First-principles data

We ran rVV10 on C<sub>12</sub>H<sub>10</sub>Cl<sub>2</sub>HgN<sub>2</sub>O<sub>4</sub> in P-1 (at 1 GPa) and found that its mean electron mass is 3.69 electron masses. We ran HSE06 hybrid DFT on Au3Sn4 in R-3m and found that its energy of formation is -0.03 eV per atom. When SrCoPdO6 in P-31c is calculated with HSE06 hybrid DFT, the net moment is 0.33 μB per atom. We ran r²SCAN+rVV10 on In<sub>2</sub>ZrCl<sub>6</sub> in P-31m (at 4.5 GPa) and found that its change in volume is -18.34 %. When La<sub>2</sub>CoCrO<sub>6</sub> in R-3 is calculated with r2SCAN meta-GGA, the net moment is 0.30 μB per atom. When Ti<sub>2</sub>MnPt<sub>2</sub>CuMg<sub>2</sub> in P-4m2 is calculated with MACE-MPA-0 (machine-learned potential), the bulk modulus is 122 GPa. When CClSb in I4mm is calculated with r²SCAN+D3(BJ) (remark: doubtful), the hole mass (harmonic mean over directions) is 1.235 m_e. When Rh<sub>2</sub>CoCuAl<sub>4</sub> in R-3m is calculated with PET-OMat-S (machine-learned potential), the bulk modulus is 164 GPa. We ran DFT (PBEsol) on AgCuIn2S4 in Ama2 and found that its volume is 22.2 Å³ per atom. We ran r²SCAN+D3(BJ) on C<sub>10</sub>H<sub>4</sub>N<sub>2</sub>S<sub>2</sub> in P2<sub>1</sub>/c (+2% biaxial strain in the (010) plane) and found that its hole mass (harmonic mean over directions) is 2.658 m_e. When La<sub>3</sub>RuGa in Fmmm is calculated with vdW-DF, the density of states within about 0.2 eV of the Fermi level is 0.765 states/eV per atom. We ran HSE06 hybrid DFT on RuCoPtAl in F-43m (remark: doubtful: it includes the strain energy of another functional's geometry) and found that its energy of formation is -0.32 eV per atom. When L12 CrPd<sub>3</sub> in Pm-3m is calculated with DFT-LDA, the density of states within about 0.4 eV of the Fermi level is 1.166 states/eV per atom and the largest spin moment on one atom is 2.659 μB. When InGa<sub>2</sub>Al<sub>3</sub>N<sub>6</sub> in P3m1 is calculated with r2SCAN meta-GGA, the elastic Debye temperature is 672.5 K. We ran DFT (PBEsol) on MnPt2Al4 in R-3m and found that its volume is 14.8 Å³ per atom. We ran LAK on ordered Sr<sub>0.5</sub>Ca<sub>0.5</sub>PdO<sub>3</sub> in Amm2 and found that its hole mass (harmonic mean over directions) is 2.282 m_e.